First-principles data

BaLa2O5Pt (space group P4/mbm) by r2SCAN -> ρ 8.08 g cm⁻³, formation energy ΔE_cp relative to the most competing phases -41 meV atom⁻¹, crystal binding energy relative to isolated atoms 6.21 eV/atom